Within DFT (PBE), marcasite-type FeSe2 (Pnnm) is found to have a shear modulus (Hill average) of 90.81 GPa, a Young's modulus (Hill average) of 216.1 GPa, a Poisson's ratio (Hill average) of 0.190, a longitudinal speed of sound in a polycrystal of 5.824 km/s and a transverse speed of sound in a polycrystal of 3.604 km/s. ordered AlP<sub>0.25</sub>As<sub>0.75</sub> (Pmm2, no. 25) was studied in PET-MAD-S 1.6+D3(BJ) (machine-learned potential), where its shear modulus (Hill average) equals 42.04 GPa, its Young's modulus (Hill average) equals 105.7 GPa, its Poisson's ratio (Hill average) equals 0.257, its Vickers hardness (empirical estimate) equals 6.348 GPa, its longitudinal speed of sound in a polycrystal equals 6.119 km/s and its transverse speed of sound in a polycrystal equals 3.499 km/s.